DFT results

## Hf₂ZnAl₃ in No. 166
derived from VASP (r²SCAN) and from the RPA on formation and cohesion (on r²SCAN's orbitals) results
disagreement between the RPA's formation energy and the functional's: 0.095 eV per atom

## MoP in No. 187
r2SCAN results
formation energy: -0.71 eV per atom